First-principles data

[r2SCAN+rVV10] polar orthorhombic (Pca21) HfO2 with Al on 6.25% of the cation sites and compensating vacancies on 1.56% of the O sites, (111) film at -2% biaxial strain, one quasi-random Hf30Al2O63 cell, uniform polarization reversal with oxygen crossing the cation planes, through Pbcm (remark: the polar phase is strongly distorted): mean travel of the anions relative to the cations = 0.786 Å, effective charge of an anion over its travel = -2.02 e
[r2SCAN+rVV10] wurtzite Ga0.75Sc0.25N doped with 2.08% In on the cation sites, stress-free, one quasi-random Ga35Sc12InN48 cell, uniform polarization reversal through the layered hexagonal structure: mean travel of the anions relative to the cations = 1.220 Å, effective charge of an anion over its travel = -3.00 e
[r2SCAN+rVV10] Gd,Sc-codoped polar orthorhombic (Pca2_1) HfO2 with Gd on 3.12% and Sc on 3.12% of the cation sites and compensating vacancies on 1.56% of the O sites, stress-free, one quasi-random Hf30GdScO63 cell, uniform polarization reversal with the polar and spacer layers swapping roles: mean travel of the anions relative to the cations = 0.552 Å, effective charge of an anion over its travel = -1.94 e
[r2SCAN+rVV10] polar orthorhombic Hf0.5Zr0.5O2 with Ge substituting for 3.12% of the cations, stress-free, one quasi-random Zr16Hf15GeO64 cell, uniform polarization reversal through the tetragonal structure: mean travel of the anions relative to the cations = 0.533 Å, effective charge of an anion over its travel = -1.95 e
[r2SCAN+rVV10] HfO2 (polar orthorhombic, No. 29) doped with In and Nb on 6.25% and 6.25% of the cation sites respectively, stress-free, one quasi-random Hf28In2Nb2O64 cell, uniform polarization reversal through the tetragonal structure (remark: the tetragonal structure is distorted): mean travel of the anions relative to the cations = 0.571 Å, effective charge of an anion over its travel = -1.96 e
[r2SCAN+rVV10] wurtzite-type AlN with calcium substituted on 25% and zirconium on 25% of the cation sites, stress-free, one quasi-random Al24Ca12Zr12N48 cell, uniform polarization reversal through the layered hexagonal structure: mean travel of the anions relative to the cations = 0.968 Å, effective charge of an anion over its travel = -3.09 e
[r2SCAN+rVV10] Y,Ge-codoped polar orthorhombic (Pca2_1) Hf0.5Zr0.5O2 with Y on 6.25% and Ge on 3.12% of the cation sites and compensating vacancies on 1.56% of the O sites, stress-free, one quasi-random Zr15Hf14Y2GeO63 cell, uniform polarization reversal with oxygen crossing the cation planes, through Pbcm: mean travel of the anions relative to the cations = 0.740 Å, effective charge of an anion over its travel = -2.02 e
[r2SCAN+rVV10] polar orthorhombic (Pca21) HfO2 with Mn on 6.25% of the cation sites and compensating vacancies on 3.12% of the O sites, stress-free, one quasi-random Hf30Mn2O62 cell, uniform polarization reversal with the polar and spacer layers swapping roles: mean travel of the anions relative to the cations = 0.536 Å, effective charge of an anion over its travel = -1.95 e
[r2SCAN+rVV10] polar orthorhombic (Pca21) Hf0.5Zr0.5O2 with Ca on 3.12% of the cation sites and compensating vacancies on 1.56% of the O sites, (001) film at -2% biaxial strain, one quasi-random Zr16Hf15CaO63 cell, uniform polarization reversal through the tetragonal structure: mean travel of the anions relative to the cations = 0.555 Å, effective charge of an anion over its travel = -2.04 e
[r2SCAN+rVV10] hexagonal wurtzite Al0.67Sc0.33N having Be on 12.5% of its cation sites and compensating vacancies on 4.17% of its N sites, stress-free, one quasi-random Al26Sc16Be6N46 cell, uniform polarization reversal through the layered hexagonal structure: mean travel of the anions relative to the cations = 0.933 Å, effective charge of an anion over its travel = -2.99 e
[r2SCAN+rVV10] Pca2₁ HfO2 with 12.5% Gd on cation sites, compensated by vacancies on 3.12% of O sites, stress-free, one quasi-random Hf28Gd4O62 cell, uniform polarization reversal with oxygen crossing the cation planes, through Pbcm: mean travel of the anions relative to the cations = 0.754 Å, effective charge of an anion over its travel = -2.02 e
[r2SCAN+rVV10] polar orthorhombic (Pca21) ZrO2 with Ce on 6.25% of the cation sites, with the dopants filling adjacent cation planes in turn, normal to the polar phase's b axis, stress-free, Zr30Ce2O64 cell, uniform polarization reversal through the tetragonal structure: mean travel of the anions relative to the cations = 0.561 Å, effective charge of an anion over its travel = -1.96 e
[r2SCAN+rVV10] polar orthorhombic (Pca21) ZrO2 with Y on 6.25% of the cation sites and Ta on 6.25% of the cation sites, stress-free, one quasi-random Zr28Y2Ta2O64 cell, uniform polarization reversal with the polar and spacer layers swapping roles: mean travel of the anions relative to the cations = 0.572 Å, effective charge of an anion over its travel = -1.97 e
[r2SCAN+rVV10] polar orthorhombic (Pca21) HfO2 with La on 6.25% of the cation sites and Mo on 3.12% of the cation sites, stress-free, one quasi-random Hf29La2MoO64 cell, uniform polarization reversal with the polar and spacer layers swapping roles: mean travel of the anions relative to the cations = 0.565 Å, effective charge of an anion over its travel = -1.96 e
[r2SCAN+rVV10] wurtzite GaN doped with 50% In on the cation sites, stress-free, one quasi-random Ga24In24N48 cell, uniform polarization reversal through the layered hexagonal structure: mean travel of the anions relative to the cations = 1.321 Å, effective charge of an anion over its travel = -2.98 e
[r2SCAN+rVV10] HfO2 (polar orthorhombic, No. 29) doped with In and Nb on 3.12% and 3.12% of the cation sites respectively, stress-free, one quasi-random Hf30InNbO64 cell, uniform polarization reversal with the polar and spacer layers swapping roles: mean travel of the anions relative to the cations = 0.570 Å, effective charge of an anion over its travel = -1.95 e
[r2SCAN+rVV10] Pca2₁ Hf0.5Zr0.5O2 with 6.25% Y on cation sites, compensated by vacancies on 1.56% of O sites, (111) film at -1% biaxial strain, one quasi-random Hf15Zr15Y2O63 cell, uniform polarization reversal through the tetragonal structure: mean travel of the anions relative to the cations = 0.547 Å, effective charge of an anion over its travel = -1.96 e
[r2SCAN+rVV10] ZrO2 (polar orthorhombic, No. 29) doped with Y and Ta on 12.5% and 12.5% of the cation sites respectively, stress-free, one quasi-random Zr24Y4Ta4O64 cell, uniform polarization reversal with oxygen crossing the cation planes, through Pbcm: mean travel of the anions relative to the cations = 0.710 Å, effective charge of an anion over its travel = -2.02 e
[r2SCAN+rVV10] wurtzite-type GaN with magnesium substituted on 12.5% and zirconium on 12.5% of the cation sites, stress-free, one quasi-random Ga36Mg6Zr6N48 cell, uniform polarization reversal through the layered hexagonal structure: mean travel of the anions relative to the cations = 1.214 Å, effective charge of an anion over its travel = -3.00 e
[r2SCAN+rVV10] Pca2₁ ZrO2 with 3.12% Sr on cation sites, compensated by vacancies on 1.56% of O sites, (111) film at -3% biaxial strain, one quasi-random Zr31SrO63 cell, uniform polarization reversal with oxygen crossing the cation planes, through Pbcm: mean travel of the anions relative to the cations = 0.636 Å, effective charge of an anion over its travel = -2.01 e
[r2SCAN+rVV10] wurtzite-type AlN with magnesium substituted on 25% and tantalum on 12.5% of the cation sites, (0001) film at +1% biaxial strain, one quasi-random Al30Mg12Ta6N48 cell, uniform polarization reversal through the layered hexagonal structure: mean travel of the anions relative to the cations = 1.090 Å, effective charge of an anion over its travel = -3.05 e
[r2SCAN+rVV10] Pca2₁ Hf0.5Zr0.5O2 with 6.25% Sc on cation sites, compensated by vacancies on 1.56% of O sites, (001) film at -2% biaxial strain, one quasi-random Hf15Zr15Sc2O63 cell, uniform polarization reversal through the tetragonal structure: mean travel of the anions relative to the cations = 0.568 Å, effective charge of an anion over its travel = -2.03 e
[r2SCAN+rVV10] ZrO2 (polar orthorhombic, No. 29) doped with In and Nb on 6.25% and 6.25% of the cation sites respectively, stress-free, one quasi-random Zr28In2Nb2O64 cell, uniform polarization reversal with the polar and spacer layers swapping roles: mean travel of the anions relative to the cations = 0.573 Å, effective charge of an anion over its travel = -1.98 e
[r2SCAN+rVV10] polar orthorhombic (Pca21) ZrO2 with Y on 6.25% of the cation sites and compensating vacancies on 1.56% of the O sites, (001) film at +2% biaxial strain, one quasi-random Zr30Y2O63 cell, uniform polarization reversal through the tetragonal structure (remark: the tetragonal structure is no minimum here, so the path may pass by others): mean travel of the anions relative to the cations = 0.485 Å, effective charge of an anion over its travel = -1.88 e
[r2SCAN+rVV10] polar orthorhombic Hf0.5Zr0.5O2 with Ge substituting for 6.25% of the cations, (111) film at -1% biaxial strain, one quasi-random Hf15Zr15Ge2O64 cell, uniform polarization reversal with oxygen crossing the cation planes, through Pbcm: mean travel of the anions relative to the cations = 0.767 Å, effective charge of an anion over its travel = -2.04 e
[r2SCAN+rVV10] polar orthorhombic Hf0.5Zr0.5O2 with Si substituting for 6.25% of the cations, (111) film at 0% biaxial strain, one quasi-random Hf15Zr15Si2O64 cell, uniform polarization reversal with the polar and spacer layers swapping roles: mean travel of the anions relative to the cations = 0.443 Å, effective charge of an anion over its travel = -1.95 e
[r2SCAN+rVV10] polar orthorhombic (Pca21) Hf0.5Zr0.5O2 with Gd on 12.5% of the cation sites, Ti on 6.25% of the cation sites and compensating vacancies on 3.12% of the O sites, stress-free, one quasi-random Hf13Zr13Gd4Ti2O62 cell, uniform polarization reversal with oxygen crossing the cation planes, through Pbcm (remark: the polar phase is strongly distorted): mean travel of the anions relative to the cations = 0.764 Å, effective charge of an anion over its travel = -2.00 e
[r2SCAN+rVV10] Hf0.5Zr0.5O2 (polar orthorhombic, No. 29) doped with Gd and Ta on 12.5% and 12.5% of the cation sites respectively, stress-free, one quasi-random Hf12Zr12Gd4Ta4O64 cell, uniform polarization reversal with oxygen crossing the cation planes, through Pbcm: mean travel of the anions relative to the cations = 0.702 Å, effective charge of an anion over its travel = -2.03 e
[r2SCAN+rVV10] Pca2₁ ZrO2 with 3.12% Ca on cation sites, compensated by vacancies on 1.56% of O sites, (001) film at 0% biaxial strain, one quasi-random Zr31CaO63 cell, uniform polarization reversal with the polar and spacer layers swapping roles: mean travel of the anions relative to the cations = 0.537 Å, effective charge of an anion over its travel = -1.98 e
[r2SCAN+rVV10] wurtzite AlN doped with 8.33% Nd on the cation sites, stress-free, one quasi-random Al44Nd4N48 cell, uniform polarization reversal through the layered hexagonal structure: mean travel of the anions relative to the cations = 1.182 Å, effective charge of an anion over its travel = -2.97 e
[r2SCAN+rVV10] polar orthorhombic HfO2 with Ce substituting for 6.25% of the cations, (111) film at 0% biaxial strain, one quasi-random Hf30Ce2O64 cell, uniform polarization reversal through the tetragonal structure: mean travel of the anions relative to the cations = 0.560 Å, effective charge of an anion over its travel = -1.94 e
[r2SCAN+rVV10] Pca2₁ HfO2 with 6.25% Er on cation sites, compensated by vacancies on 1.56% of O sites, stress-free, one quasi-random Hf30Er2O63 cell, uniform polarization reversal through the tetragonal structure (remark: the tetragonal structure is distorted): mean travel of the anions relative to the cations = 0.539 Å, effective charge of an anion over its travel = -1.95 e